Relaxed structures from a DFT study of randomly placed S atoms on Si sites in NiSi (Pnma); 3.1 per 100 lattice sites, or 6% of the Si sites

They can include metastable forms, forms that only their symmetry keeps from distorting, and reference structures, such as a clean host or a free molecule. Many lattices were held, and may come from another functional. Learned potentials proposed many of the starting structures, and made any amorphous part.

A periodic cell (96 Ni, 6 S and 90 Si atoms), relaxed in PBEsol with the lattice free:
192
Lattice="-0.001 6.6975 -11.0858 -10.2236 -6.6949 -5.5422 -10.2217 6.6942 5.5399" pbc="T T T"
Ni -10.274 -0.829 -14.891
Si -11.879 0.847 -14.327
Si -13.678 2.524 -13.386
Si -8.622 2.539 -13.355
Ni -10.177 0.86 -12.828
Ni -15.281 4.184 -12.835
Ni -10.182 4.211 -12.816
Ni -5.082 4.187 -12.799
Ni -12.733 0.849 -12.12
Ni -7.619 0.819 -12.147
Ni -12.724 4.203 -12.129
Ni -7.613 4.166 -12.109
Si -11.137 -0.84 -11.576
Si -11.136 2.528 -11.561
Si -16.26 5.858 -11.595
Si -11.138 5.882 -11.561
Si -6.058 5.884 -11.583
Si -6.024 2.518 -11.508
Si -9.308 -2.518 -10.615
Si -9.313 0.828 -10.65
Si -14.418 0.854 -10.605
Si -14.412 4.196 -10.633
Si -9.303 4.222 -10.627
Si -4.214 4.204 -10.588
Ni -12.821 -0.836 -10.054
Ni -7.724 -0.841 -10.037
Ni -12.822 2.527 -10.047
Ni -7.711 2.502 -10.013
Ni -17.953 5.86 -10.025
Ni -12.826 5.869 -10.048
Ni -7.718 5.897 -10.023
Ni -2.613 5.869 -10.038
Ni -10.272 -4.192 -9.357
Ni -10.261 -0.83 -9.362
Ni -15.391 2.523 -9.351
Ni -10.254 2.518 -9.372
Ni -15.396 5.852 -9.364
Ni -10.26 5.876 -9.351
Ni -5.169 5.897 -9.357
Ni -5.17 2.516 -9.328
Si -11.854 -2.508 -8.791
Si -11.87 0.832 -8.797
Si -6.705 0.796 -8.811
Si -11.874 4.2 -8.786
Si -6.717 4.217 -8.819
Si -1.656 4.187 -8.785
S -16.912 7.532 -8.753
Si -11.874 7.542 -8.779
S -16.933 4.202 -8.732
S -6.704 7.547 -8.74
S -8.632 2.522 -7.891
Si -13.684 -0.836 -7.845
Si -8.576 -0.847 -7.826
Si -13.68 2.504 -7.845
Si -3.466 2.513 -7.829
Si -8.619 5.85 -7.795
Si -18.897 5.854 -7.785
Si -13.673 5.863 -7.837
Si -3.465 5.859 -7.834
Si -13.708 9.216 -7.815
Si -8.619 9.258 -7.833
Ni -10.162 -2.525 -7.277
Ni -15.289 0.839 -7.285
Ni -10.169 0.834 -7.282
Ni -5.061 0.837 -7.267
Ni -15.298 4.189 -7.264
Ni -10.171 4.166 -7.28
Ni -5.074 4.188 -7.268
Ni -5.081 7.539 -7.258
Ni -10.158 7.558 -7.28
Ni -10.19 10.907 -7.268
Ni -15.306 7.524 -7.246
Ni -12.729 -2.51 -6.584
Ni -7.607 -2.529 -6.575
Ni -12.725 0.831 -6.585
Ni -7.63 0.898 -6.612
Ni -17.851 4.185 -6.601
Ni -12.723 4.176 -6.583
Ni -7.618 4.156 -6.595
Ni -2.51 4.187 -6.577
Ni -12.729 7.543 -6.577
Ni -7.621 7.56 -6.607
Ni -12.742 10.888 -6.559
Ni -7.618 10.88 -6.589
Si -6.102 -0.791 -6.065
Si -11.134 -4.188 -6.023
Si -11.126 -0.848 -6.03
Si -16.231 2.498 -5.992
Si -11.145 2.499 -6.002
Si -6.001 2.515 -5.979
Si -16.225 5.849 -5.95
Si -6.037 5.843 -5.993
Si -11.123 5.867 -6.04
Si -11.14 9.216 -6.015
Si -6.017 9.233 -5.996
Si -11.153 12.565 -6.009
Si -9.321 -5.874 -5.087
Si -14.423 -2.51 -5.066
Si -9.289 -2.532 -5.062
Si -14.417 0.825 -5.079
Si -9.323 0.822 -5.09
Si -14.406 4.172 -5.07
Si -9.325 4.197 -5.087
Si -4.196 4.195 -5.063
Si -14.416 7.534 -5.051
Si -9.271 7.556 -5.066
Si -9.319 10.904 -5.087
Si -4.203 0.835 -5.05
Ni -12.824 -4.179 -4.51
Ni -7.708 -4.22 -4.481
Ni -12.82 -0.847 -4.517
Ni -7.721 -0.829 -4.506
Ni -17.937 2.507 -4.505
Ni -12.822 2.498 -4.509
Ni -7.705 2.501 -4.475
Ni -2.608 2.515 -4.506
Ni -7.73 5.838 -4.505
Ni -12.81 5.86 -4.521
Ni -12.834 9.211 -4.505
Ni -7.718 9.256 -4.483
Ni -10.262 -4.195 -3.813
Ni -5.154 -0.903 -3.845
Ni -15.383 -0.836 -3.824
Ni -10.257 -0.843 -3.816
Ni -15.382 2.502 -3.81
Ni -10.258 2.511 -3.811
Ni -5.163 2.521 -3.795
Ni -15.365 5.833 -3.795
Ni -10.261 5.868 -3.817
Ni -5.152 5.88 -3.81
Ni -10.268 9.217 -3.821
Si -11.858 -2.51 -3.252
Si -16.978 0.831 -3.25
Si -11.866 0.817 -3.252
Si -6.676 0.784 -3.286
Si -1.649 0.826 -3.268
Si -6.708 4.216 -3.269
Si -11.867 7.54 -3.252
Si -6.771 7.53 -3.255
Si -6.788 -2.509 -3.224
Si -16.971 4.172 -3.241
Si -11.864 4.189 -3.25
S -8.613 2.513 -2.363
Si -13.693 -0.834 -2.311
Si -8.564 -0.839 -2.286
Si -3.481 -0.845 -2.288
Si -18.807 2.496 -2.306
Si -13.673 2.496 -2.337
Si -3.456 2.518 -2.307
Si -13.665 5.863 -2.323
Si -8.572 5.869 -2.283
Si -8.624 9.172 -2.278
Ni -15.279 0.842 -1.749
Ni -10.166 0.838 -1.74
Ni -5.052 0.845 -1.739
Ni -15.299 4.183 -1.715
Ni -10.159 4.174 -1.725
Ni -5.062 4.183 -1.732
Ni -10.19 7.519 -1.733
Ni -10.177 10.852 -1.742
Ni -17.86 0.811 -1.055
Ni -2.505 0.839 -1.056
Ni -7.611 0.879 -1.07
Ni -12.745 4.169 -1.05
Ni -7.613 4.151 -1.058
Ni -12.731 0.845 -1.045
Ni -12.736 7.519 -1.038
Ni -7.614 7.554 -1.039
Si -16.295 2.466 -0.517
Si -5.997 2.513 -0.464
Si -11.13 5.843 -0.478
Si -6.047 5.85 -0.495
Si -11.146 9.194 -0.473
Si -11.141 2.502 -0.449
S -14.381 4.164 0.414
Si -14.425 0.818 0.455
Si -9.321 0.847 0.458
Si -4.174 0.844 0.452
Si -9.28 4.161 0.491
Si -9.315 7.526 0.468
Ni -7.703 2.478 1.05
Ni -12.836 5.837 1.035
Ni -7.72 5.866 1.022
Ni -12.854 2.507 1.054
Ni -15.39 2.524 1.711
Ni -10.283 2.514 1.744
Ni -5.16 2.506 1.732
Ni -10.277 5.834 1.719
Si -11.875 4.18 2.328
Si -6.759 4.196 2.283
Si -8.583 5.846 3.221
Ni -10.185 7.514 3.795

A periodic cell (96 Ni, 6 S and 90 Si atoms), relaxed in PBEsol with the lattice free:
192
Lattice="0.0005 0.0025 -11.1037 -10.2239 -10.061 0.0027 -10.222 10.0591 -0.0018" pbc="T T T"
Si -14.411 -2.567 -10.67
Si -14.438 -5.894 -10.65
Si -9.306 -5.87 -10.623
Si -9.323 -2.496 -10.602
Si -4.193 -2.505 -10.638
Si -19.493 0.837 -10.625
Si -4.18 0.836 -10.628
Si -14.398 0.896 -10.623
Si -9.319 0.859 -10.636
Si -14.427 4.215 -10.616
Si -9.297 4.188 -10.642
Si -9.302 7.51 -10.595
Ni -7.703 -7.538 -10.069
Ni -7.723 -4.163 -10.061
Ni -12.847 -0.84 -10.053
Ni -7.726 -0.817 -10.062
Ni -2.6 -0.842 -10.063
Ni -12.831 2.549 -10.063
Ni -7.709 2.503 -10.063
Ni -2.59 2.523 -10.062
Ni -7.701 5.84 -10.059
Ni -12.823 5.873 -10.067
Ni -12.817 -4.221 -10.029
Ni -17.916 -0.869 -10.04
Ni -10.249 -7.571 -9.374
Ni -15.372 -4.194 -9.378
Ni -10.276 -4.21 -9.358
Ni -5.161 -4.159 -9.363
Ni -15.367 -0.854 -9.414
Ni -10.292 -0.793 -9.363
Ni -5.155 -0.837 -9.371
Ni -15.385 2.518 -9.352
Ni -10.269 2.542 -9.373
Ni -5.143 2.506 -9.36
Ni -10.272 5.837 -9.365
Ni -10.255 9.227 -9.375
Si -11.782 -2.512 -8.877
Si -11.803 -5.917 -8.809
Si -6.749 -5.845 -8.815
Si -17.003 -2.556 -8.766
Si -6.761 -2.489 -8.797
Si -16.993 0.848 -8.784
Si -6.745 0.837 -8.797
Si -1.642 0.835 -8.811
Si -11.847 0.89 -8.837
Si -11.877 4.203 -8.788
Si -6.745 4.167 -8.797
Si -11.846 7.542 -8.814
Si -8.558 -7.546 -7.875
S -13.741 -4.188 -7.888
Si -8.571 -4.162 -7.876
Si -3.463 -0.854 -7.868
S -13.772 -0.847 -7.91
Si -8.584 2.509 -7.858
Si -13.692 5.893 -7.855
Si -18.797 -0.853 -7.844
Si -8.594 -0.828 -7.849
Si -13.694 2.536 -7.831
Si -3.45 2.495 -7.836
Si -8.583 5.84 -7.849
Ni -10.171 -9.213 -7.303
Ni -15.286 -2.531 -7.254
Ni -10.195 -2.51 -7.284
Ni -5.063 -2.497 -7.287
Ni -15.276 0.828 -7.287
Ni -10.195 0.839 -7.288
Ni -5.056 0.819 -7.286
Ni -15.292 4.23 -7.289
Ni -10.185 4.171 -7.281
Ni -5.04 4.178 -7.279
Ni -10.165 7.532 -7.298
Ni -10.177 -5.853 -7.249
Ni -12.706 -5.845 -6.595
Ni -7.635 -5.849 -6.607
Ni -17.833 -2.542 -6.577
Ni -12.741 -2.495 -6.612
Ni -7.64 -2.502 -6.585
Ni -17.843 0.837 -6.598
Ni -12.736 0.806 -6.619
Ni -7.624 0.845 -6.591
Ni -2.507 0.795 -6.593
Ni -12.737 4.218 -6.586
Ni -7.619 4.17 -6.592
Ni -12.718 7.553 -6.591
Si -11.201 -7.57 -6.077
Si -16.246 2.522 -6.077
Si -6.031 -4.158 -6.022
Si -11.177 -4.135 -6.018
Si -16.272 -0.844 -6.016
Si -11.141 -0.843 -6.01
Si -6.035 -0.837 -6.02
Si -0.89 -0.845 -6.035
Si -11.182 2.5 -6.037
Si -6.011 2.505 -6.034
Si -6.028 5.842 -6.006
Si -11.131 5.863 -6.028
Si -14.4 -5.895 -5.066
S -9.246 -5.867 -5.111
Si -9.325 -2.497 -5.056
Si -4.189 -2.508 -5.078
Si -19.554 0.837 -5.117
Si -14.412 0.848 -5.085
Si -9.32 0.847 -5.082
Si -4.187 0.825 -5.073
Si -14.436 4.214 -5.084
Si -9.317 4.176 -5.081
Si -9.301 7.525 -5.097
Si -14.42 -2.522 -5.026
Ni -7.713 -7.541 -4.508
Ni -12.83 -4.208 -4.481
Ni -7.738 -4.178 -4.499
Ni -17.934 -0.834 -4.474
Ni -12.838 -0.831 -4.508
Ni -7.724 -0.824 -4.51
Ni -2.581 -0.842 -4.505
Ni -12.848 2.524 -4.504
Ni -7.715 2.505 -4.52
Ni -2.585 2.507 -4.506
Ni -7.721 5.835 -4.513
Ni -12.823 5.869 -4.515
Ni -15.404 2.551 -3.852
Ni -10.252 -7.524 -3.84
Ni -15.374 -4.238 -3.808
Ni -10.28 -4.214 -3.817
Ni -5.171 -4.17 -3.814
Ni -15.404 -0.83 -3.81
Ni -10.283 -0.818 -3.809
Ni -5.161 -0.845 -3.815
Ni -10.283 2.514 -3.821
Ni -5.152 2.499 -3.819
Ni -10.255 5.862 -3.814
Ni -10.251 9.202 -3.834
Si -16.943 -2.574 -3.298
Si -11.846 -2.523 -3.26
Si -6.773 -2.504 -3.25
Si -1.613 0.85 -3.261
Si -11.879 0.853 -3.251
Si -11.866 4.197 -3.254
Si -11.861 7.527 -3.252
Si -11.885 -5.882 -3.214
Si -6.758 -5.84 -3.225
Si -6.753 0.834 -3.249
S -16.84 0.889 -3.24
Si -6.754 4.165 -3.247
Si -8.618 -7.488 -2.252
Si -13.711 -4.196 -2.273
Si -8.597 -4.175 -2.273
S -18.899 -0.885 -2.303
Si -13.668 -0.841 -2.325
Si -8.601 -0.83 -2.298
Si -3.46 -0.842 -2.31
Si -13.716 2.54 -2.294
Si -8.591 2.501 -2.31
Si -3.464 2.49 -2.295
Si -8.561 5.845 -2.287
Si -13.693 5.888 -2.31
Ni -10.143 -9.245 -1.732
Ni -10.191 -5.846 -1.714
Ni -15.292 -2.496 -1.741
Ni -10.19 -2.507 -1.713
Ni -5.076 -2.503 -1.741
Ni -10.192 0.847 -1.733
Ni -5.061 0.819 -1.739
Ni -15.257 0.86 -1.708
Ni -15.284 4.232 -1.729
Ni -10.175 4.191 -1.74
Ni -5.06 4.156 -1.739
Ni -10.154 7.546 -1.723
Ni -17.828 0.874 -1.082
Ni -12.734 -5.884 -1.028
Ni -7.607 -5.841 -1.018
Ni -17.828 -2.537 -1.036
Ni -12.733 -2.51 -1.045
Ni -7.64 -2.495 -1.032
Ni -12.747 0.846 -1.047
Ni -7.626 0.835 -1.041
Ni -2.489 0.821 -1.044
Ni -12.739 4.215 -1.046
Ni -7.609 4.152 -1.041
Ni -12.722 7.551 -1.043
Si -11.121 -7.563 -0.484
Si -11.154 -4.187 -0.457
Si -6.032 -4.159 -0.463
Si -11.156 -0.823 -0.469
Si -6.033 -0.836 -0.468
Si -0.91 -0.843 -0.45
Si -11.151 2.528 -0.483
Si -6.018 2.484 -0.469
Si -16.23 2.552 -0.461
Si -6.033 5.849 -0.506
Si -11.129 5.873 -0.481
S -16.283 -0.856 -0.41

A periodic cell (96 Ni, 6 S and 90 Si atoms), relaxed in PBEsol with the lattice free:
192
Lattice="5.1035 0.001 -11.0512 10.2072 6.7192 5.5251 5.1063 -13.4451 0.0025" pbc="T T T"
Si 6.007 -2.53 -10.565
Ni 7.612 -7.556 -10.024
Ni 7.619 -4.199 -10.018
Ni 7.589 -0.848 -10.012
Ni 10.172 -10.854 -9.345
Ni 10.163 -7.6 -9.331
Ni 10.16 -4.185 -9.32
Ni 5.032 -0.854 -9.311
Si 8.593 -5.887 -8.78
Si 8.57 -2.516 -8.762
Si 8.553 0.84 -8.774
Si 8.533 -9.233 -8.739
Si 13.676 -9.245 -8.736
Si 11.853 -10.92 -7.804
Si 11.848 -7.574 -7.783
Si 6.751 -7.536 -7.841
Si 6.756 -4.203 -7.807
Si 11.85 -4.197 -7.813
Si 11.859 -0.85 -7.803
Si 6.744 -0.839 -7.815
Ni 10.246 -9.255 -7.25
Ni 10.264 -5.878 -7.265
Ni 15.35 -5.878 -7.255
Ni 5.149 -2.519 -7.258
Ni 5.149 0.837 -7.256
Ni 15.376 -9.257 -7.24
Ni 10.254 -2.516 -7.244
Ni 10.259 0.841 -7.246
Ni 7.685 -9.224 -6.553
Ni 7.709 -5.885 -6.56
Ni 12.818 -5.882 -6.561
Ni 7.71 -2.512 -6.559
Ni 7.702 0.846 -6.561
Ni 12.804 0.868 -6.571
Ni 12.803 4.162 -6.57
Ni 12.822 -9.257 -6.535
Ni 12.804 -2.53 -6.55
Si 9.282 -10.944 -6.004
Si 9.31 -7.552 -6.004
Si 14.403 -7.571 -6.006
Si 9.298 -4.199 -6.002
Si 14.402 -4.192 -6.002
Si 4.213 -0.841 -5.976
Si 9.298 -0.833 -5.997
Si 14.37 -0.827 -6.014
Si 9.288 2.51 -5.971
Si 14.422 2.513 -5.97
Si 14.363 5.859 -6
Si 11.099 -9.26 -5.077
S 6.052 -9.246 -5.1
Si 11.116 -5.88 -5.083
Si 16.206 -5.871 -5.071
Si 6.004 -2.534 -5.082
Si 16.218 -2.507 -5.05
Si 16.231 0.834 -5.058
Si 6.002 0.859 -5.065
Si 11.116 4.191 -5.056
Si 6.009 -5.865 -5.04
Si 11.117 -2.527 -5.035
Si 11.127 0.835 -5.024
Ni 7.593 -10.921 -4.488
Ni 7.598 -7.566 -4.493
Ni 12.73 -7.569 -4.467
Ni 17.819 -7.552 -4.455
Ni 7.604 -4.183 -4.496
Ni 12.716 -4.21 -4.485
Ni 17.816 -4.197 -4.498
Ni 2.511 -0.843 -4.478
Ni 7.619 -0.841 -4.473
Ni 12.704 -0.849 -4.482
Ni 7.591 2.516 -4.479
Ni 12.711 2.52 -4.482
Ni 10.159 -10.919 -3.782
Ni 5.057 -7.594 -3.811
Ni 10.165 -7.566 -3.808
Ni 15.268 -7.569 -3.798
Ni 5.053 -4.182 -3.795
Ni 10.178 -4.231 -3.793
Ni 15.279 -4.187 -3.794
Ni 5.072 -0.843 -3.798
Ni 10.153 -0.84 -3.781
Ni 15.254 -0.83 -3.8
Ni 10.18 2.526 -3.782
Ni 15.277 2.492 -3.787
Si 13.705 -9.287 -3.258
Si 8.551 -5.875 -3.25
Si 13.716 -5.847 -3.265
Si 18.85 -5.826 -3.286
Si 8.621 -2.558 -3.266
Si 8.61 0.873 -3.264
Si 13.706 4.161 -3.26
Si 8.567 -9.252 -3.218
Si 3.451 -2.531 -3.229
Si 13.68 -2.524 -3.229
Si 13.657 0.836 -3.226
Si 3.453 0.851 -3.239
S 11.801 -7.562 -2.358
Si 6.743 -10.946 -2.293
Si 6.759 -7.555 -2.308
S 16.908 -7.56 -2.325
Si 6.754 -4.21 -2.279
Si 11.867 -4.204 -2.267
Si 16.978 -4.206 -2.305
S 6.707 -0.854 -2.349
Si 1.648 -0.846 -2.275
Si 11.852 -0.838 -2.273
Si 6.76 2.519 -2.255
Si 11.857 2.519 -2.269
Ni 5.15 -9.243 -1.697
Ni 10.267 -9.232 -1.72
Ni 5.162 -5.887 -1.729
Ni 10.256 -5.887 -1.725
Ni 15.382 -5.89 -1.722
Ni 5.167 -2.513 -1.724
Ni 10.263 -2.521 -1.726
Ni 15.353 -2.526 -1.693
Ni 5.16 0.825 -1.734
Ni 10.244 0.84 -1.711
Ni 15.363 0.837 -1.727
Ni 10.257 4.205 -1.709
Ni 12.8 -5.952 -1.053
Ni 7.706 -2.491 -1.052
Ni 7.712 0.785 -1.052
Ni 7.7 -9.248 -1.031
Ni 12.816 -9.186 -1.046
Ni 7.701 -5.902 -1.028
Ni 17.917 -5.903 -1.048
Ni 2.598 -2.524 -1.024
Ni 12.83 -2.52 -1.023
Ni 2.591 0.841 -1.023
Ni 12.794 0.85 -1.019
Ni 12.803 4.23 -1.037
Si 9.321 -10.935 -0.493
Si 4.154 -7.52 -0.503
Si 14.33 -4.269 -0.527
Si 4.212 -4.19 -0.48
Si 9.279 -4.199 -0.499
Si 4.176 -0.844 -0.451
Si 14.36 -0.804 -0.501
Si 9.236 2.527 -0.502
Si 14.379 2.53 -0.485
Si 9.296 -7.552 -0.444
Si 14.428 -7.562 -0.412
Si 9.331 -0.851 -0.441
S 6.057 -9.23 0.414
Si 6.001 -12.611 0.504
Si 11.115 -9.229 0.466
Si 6.008 -5.875 0.495
Si 11.118 -5.884 0.497
Si 16.229 -5.893 0.503
Si 6.021 -2.508 0.495
Si 11.131 -2.535 0.47
Si 6.011 0.82 0.456
Si 11.11 0.835 0.493
Si 11.119 4.194 0.504
Ni 7.613 -10.922 1.035
Ni 7.609 -4.2 1.028
Ni 12.718 -4.2 1.045
Ni 12.725 -0.854 1.044
Ni 7.608 -0.839 1.038
Ni 12.699 2.512 1.036
Ni 7.593 -7.573 1.053
Ni 12.705 -7.562 1.053
Ni 7.614 2.514 1.064
Ni 10.159 -4.197 1.726
Ni 15.252 -4.183 1.711
Ni 10.182 -0.868 1.743
Ni 5.051 -0.828 1.746
Ni 5.076 2.518 1.71
Ni 10.13 2.517 1.727
Ni 10.155 -7.572 1.751
Ni 15.27 -7.56 1.76
Si 8.561 -5.887 2.276
Si 13.683 -5.873 2.291
Si 8.564 -2.523 2.294
Si 13.654 -2.522 2.33
Si 8.61 0.795 2.266
Si 13.699 0.829 2.269
Si 8.598 4.231 2.268
S 6.688 2.505 3.204
Si 11.836 2.531 3.23
Si 11.854 -7.561 3.253
Si 11.842 -4.201 3.254
Si 11.861 -0.833 3.255
Ni 15.359 -5.899 3.814
Ni 10.256 -2.514 3.804
Ni 10.257 0.842 3.797
Ni 10.241 4.194 3.808
Ni 12.803 -5.889 4.499
Ni 12.819 -2.518 4.512
Ni 12.81 0.871 4.478
Si 14.364 -4.239 5.021
